DFT results

| Compound | Symmetry | Case | Functional | Largest dynamically screened local magnetic moment along a single axis in the paramagnetic phase (DMFT) [μ_B] | Maximum instantaneous local moment along a single axis (DMFT) [μ_B] |
|---|---|---|---|---|---|
| FeMgK<sub>2</sub>F<sub>6</sub> | Immm | double counting: following, kelvin: 600 | PBEsol+DMFT at 600 K, paramagnetic | 3.9 | 3.93 |
| tetragonal RbCrF3 perovskite | I4/mcm | double counting: following, kelvin: 600 | PBEsol+DMFT at 600 K, paramagnetic | 3.9 | 3.95 |